First-principles data

At the HSE06-D3(BJ)//r²SCAN+rVV10 with a CCSD(T) cluster correction level, the etch step (*O)2SiF2 + HF(g) → (*O)SiF3 + *OH (HF breaking the Si-O back bond, with a neighbouring group of the surface as the proton's relay; once the site has reacted with 1 HF) on α-quartz SiO2(10-10) with 7.6 vicinal silanols per nm² (1.31 nm² cell) (remark: r2SCAN+rVV10 missed its lab check on barriers) shows an activation barrier (from the adsorbed state) of 1.46 eV, a transition-state energy (relative to the separated reactants) of 0.77 eV and a reverse barrier of 1.14 eV.